When HfZrVN3 (I4mm) is calculated with GGA-PBEsol, the formation energy is -1.66 eV/atom.
We ran PW91 on YTe (P6_3/mmc) and found that its formation energy is -1.37 eV/atom.
We ran PBE+D3(BJ) on Sn2CO2 (I-4m2) and found that its formation energy is -0.48 eV/atom.
When SrPbTi2O6 (P4/mmm) is calculated with SCAN (remark: doubtful: it includes the strain energy of another functional's geometry), the formation energy is -3.05 eV/atom.